Q: What does transition-state theory on rev-vdW-DF2//r2SCAN+rVV10 give for the reaction O-H* + ZrCl4 → O-ZrCl3* + HCl (first ligand exchange) on anatase TiO₂(001) surface hydroxylated with 4.7 singly coordinated (terminal) OH per nm² (cell cross-section 1.28 nm² parallel to the surface) (remark: r2SCAN+rVV10 missed its lab check on barriers)?
A: The log10 of the rate constant of crossing the barrier in s⁻¹ (from the adsorbed state, 400 °C) is 8.4.

Task: estimate the transition-state theory on rev-vdW-DF2//r2SCAN+rVV10 result for the etch step (*O)3SiF + HF(g) + HF(g) → (*O)2SiF2 + *OH + HF(g) (HF breaking the Si-O back bond, with a second HF as the proton's relay; once the site has reacted with 1 HF) on α-quartz SiO₂(0001), fully dehydroxylated, Si–O–Si bridged (computational cell spanning 1.44 nm² in the surface plane) (remark: r2SCAN+rVV10 missed its lab check on barriers; the products lie above the transition state).
Answer: log10 of the rate constant of crossing the barrier in s⁻¹ (from the adsorbed state, 25 °C) 0.8, log10 of the rate constant of crossing the barrier in s⁻¹ (from the adsorbed state, 250 °C) 5.2 and log10 of the rate constant of crossing the barrier in s⁻¹ (from the adsorbed state, 600 °C) 7.4

Q: What does transition-state theory on rev-vdW-DF2//r2SCAN+rVV10 give for the reaction SiH(NMe2)3 → SiH(NMe2)2* + NMe2* (dissociative adsorption) on clean Si(100) p(2×2) with buckled dimers (calculated in a cell of 1.18 square nanometers) (remark: r2SCAN+rVV10 missed its lab check on barriers)?
A: The log10 of the rate constant of crossing the barrier in s⁻¹ (from the adsorbed state, 100 °C) is 7.7, the log10 of the rate constant of crossing the barrier in s⁻¹ (from the adsorbed state, 200 °C) is 8.8, the log10 of the rate constant of crossing the barrier in s⁻¹ (from the adsorbed state, 300 °C) is 9.5 and the log10 of the rate constant of crossing the barrier in s⁻¹ (from the adsorbed state, 400 °C) is 10.1.

Q: What does transition-state theory on rev-vdW-DF2//r2SCAN+rVV10 give for the reaction O-H* + ZnEt2 → O-ZnEt* + C2H6 (first ligand exchange) on β-Si3N4(0001) with 6.0 OH and 6.0 NH per nm² (1.50 nm² cell) (remark: r2SCAN+rVV10 missed its lab check on barriers)?
A: The log10 of the rate constant of crossing the barrier in s⁻¹ (from the adsorbed state, 100 °C) is 4.7, the log10 of the rate constant of crossing the barrier in s⁻¹ (from the adsorbed state, 200 °C) is 6.5, the log10 of the rate constant of crossing the barrier in s⁻¹ (from the adsorbed state, 300 °C) is 7.6 and the log10 of the rate constant of crossing the barrier in s⁻¹ (from the adsorbed state, 400 °C) is 8.4.